We ran r²SCAN on neutral He in an interstitial position in KH4MnO2Cl3 [P-1] (periodic cell with 44 atoms) and found that its maximum host-atom displacement Δr_max is 0.386 Å. When neutral O in an interstitial position in Ga5AlSb6 [Pmm2] (periodic cell with 24 atoms) is calculated with r²SCAN, the maximum host-atom displacement Δr_max is 0.552 Å. When neutral Li in an interstitial position in YbCrO3 [Pnma] (periodic cell with 40 atoms) is calculated with GGA-PBEsol, the maximum host-atom displacement Δr_max is 0.311 Å. We ran r²SCAN on a neutral Sr interstitial in SrMg2Sn2 [P4/nmm] (periodic cell with 30 atoms) and found that its maximum host-atom displacement Δr_max is 1.289 Å. We ran r²SCAN on neutral O in an interstitial position in Ca5Sn2Sb [I4/mcm] (periodic cell with 32 atoms) and found that its maximum host-atom displacement Δr_max is 0.286 Å. When a neutral Mg interstitial in Mg4As3 [I-43d] (periodic cell with 56 atoms) is calculated with r²SCAN, the maximum host-atom displacement Δr_max is 0.774 Å. We ran r²SCAN on neutral H in an interstitial position in NaCl-type LaSb (periodic cell with 32 atoms) and found that its maximum host-atom displacement Δr_max is 0.197 Å. When a neutral missing N atom (next to 1 Al) in In4Al2N5As [Cm] (periodic cell with 36 atoms) is calculated with r²SCAN, the maximum host-atom displacement Δr_max is 0.202 Å. We ran GGA-PBEsol on a neutral S interstitial in Zr2PdS4 [I4_1/amd] (periodic cell with 28 atoms) and found that its maximum host-atom displacement Δr_max is 0.555 Å. We ran GGA-PBEsol on a neutral Cd interstitial in Cd2Zn4SeTe5 [P3m1] (periodic cell with 36 atoms) and found that its maximum host-atom displacement Δr_max is 0.158 Å. We ran r²SCAN on a neutral Bi interstitial in Y4BiAs2Se [P2/m] (32-atom cell) and found that its maximum host-atom displacement Δr_max is 2.843 Å. When a neutral Cs interstitial in Cs2SnCl4Br2 [I4/mmm] (36-atom cell) is calculated with r²SCAN, the maximum host-atom displacement Δr_max is 1.056 Å. When a neutral Pt interstitial in ScPtZn [Cmcm] (periodic cell with 36 atoms) is calculated with r²SCAN, the maximum host-atom displacement Δr_max is 1.174 Å. When neutral Au in an interstitial position in EuGe2-type BaSi2 (periodic cell with 27 atoms) is calculated with r²SCAN, the maximum host-atom displacement Δr_max is 0.491 Å. We ran HSE on a neutral vanadium interstitial in RbVP2S7 [C2] (periodic cell with 33 atoms) (remark: doubtful: a label or description may not fit the structure that was computed) and found that its maximum host-atom displacement Δr_max is 2.988 Å. When a neutral Se interstitial in La3GeSe2 [Immm] (periodic cell with 30 atoms) is calculated with r²SCAN, the maximum host-atom displacement Δr_max is 0.280 Å. We ran GGA-PBEsol on a neutral Mn vacancy in BaMn2As2O [P4/mmm] (24-atom cell) and found that its maximum host-atom displacement Δr_max is 0.148 Å. We ran r²SCAN on a neutral Hf interstitial in Hf4GeC2S [P-6m2] (32-atom cell) and found that its maximum host-atom displacement Δr_max is 1.987 Å. When neutral H in an interstitial position in Cs5F4Cl [C2/m] (periodic cell with 30 atoms) is calculated with GGA-PBEsol, the maximum host-atom displacement Δr_max is 1.688 Å. We ran r²SCAN on neutral H in an interstitial position in Ga2AlN3 [C222_1] (periodic cell with 48 atoms) and found that its maximum host-atom displacement Δr_max is 0.172 Å. When a neutral La interstitial in LaAg3Sb2 [P-3m1] (periodic cell with 36 atoms) is calculated with r²SCAN, the maximum host-atom displacement Δr_max is 0.962 Å. When neutral H in an interstitial position in SrBiBS4 [P-1] (periodic cell with 28 atoms) is calculated with r²SCAN, the maximum host-atom displacement Δr_max is 0.326 Å. When neutral B in an interstitial position in LaAl4 [I4/mmm] (periodic cell with 25 atoms) is calculated with r²SCAN, the maximum host-atom displacement Δr_max is 0.342 Å. When neutral B in an interstitial position in Zr3N [R-3c] (periodic cell with 32 atoms) is calculated with r²SCAN, the maximum host-atom displacement Δr_max is 0.065 Å.